Calculations on the (110) surface of MnCrSnO6 in P42nm (ending in 2 O over O, from the bulk band edges) with r²SCAN+U yield a CBM depth below vacuum of 6.29 eV.
Calculations on the (210) surface of Mg3ZnTe4 in P-43m (ending in Te over 2 Mg, from the bulk band edges) with HSE06 yield a CBM depth below vacuum of 3.49 eV.
With r²SCAN+U+rVV10, we obtain for Ca3Fe2O5Cl2(103) in I4/mmm, tetragonal (half a plane of Ca termination above Cl, from the bulk band edges) a CBM depth below vacuum of 2.75 eV.
Calculations on MgB7(010) in Imma, orthorhombic (2 Mg termination above B, from the bulk band edges) with r2SCAN yield a CBM depth below vacuum of 2.56 eV.
Calculations on the (101) surface of CuScOSe in P4/nmm (ending in Sc over CuO, from the bulk band edges) with r2SCAN yield a CBM depth below vacuum of 2.29 eV.
Calculations on AsSe2(001) in C2, monoclinic (Se termination above AsSe, from the bulk band edges) with r²SCAN+rVV10 yield a CBM depth below vacuum of 3.91 eV.
Calculations on double perovskite La2MgPtO6(111) (O termination above 3 O, from the bulk band edges) with r2SCAN yield a CBM depth below vacuum of 2.91 eV.
Calculations on Ba2MnS3(001) in Pnma, orthorhombic (Mn termination above S, from the bulk band edges) with HSE06 yield a CBM depth below vacuum of 2.68 eV.
With HSE06, we obtain for BaNd2PtO5(001) in P4/mbm, tetragonal (half a plane of O termination above BaPt, from the bulk band edges) (remark: 4f levels left out) a CBM depth below vacuum of 1.60 eV.
With HSE06, we obtain for HfS2(0001) in R-3m, rhombohedral (S termination above Hf, from the bulk band edges) a CBM depth below vacuum of 5.15 eV.
With HSE06, we obtain for double perovskite Sr2InTaO6(010) (O termination above O and SrO, from the bulk band edges) a CBM depth below vacuum of 1.72 eV.
Calculations on orthorhombic CsReO4(011) (Cs termination above O, from the bulk band edges) with r2SCAN yield a CBM depth below vacuum of 2.00 eV.
With HSE06, we obtain for the (210) surface of LaInF6 in Fm-3m (ending in F over F, F, LaInF2 and F, from the bulk band edges) a CBM depth below vacuum of 3.67 eV.
With r²SCAN+U, we obtain for the (100) surface of FeAlO(PO4) in P21/c, monoclinic (Fe termination above O, from the bulk band edges) a CBM depth below vacuum of 2.90 eV.
Calculations on the (100) surface of alpha-TeO2 in P41212 (ending in Te over O, from the bulk band edges) with HSE06 yield a CBM depth below vacuum of 2.32 eV.
With r²SCAN+U, we obtain for Ba3Ta2VO9(01-11) in P-3m1, trigonal (Ta2VO6 termination above Ba3O3, from the bulk band edges) (remark: The ionisation energy lies outside the usual range, so it may be wrong) a CBM depth below vacuum of 2.42 eV.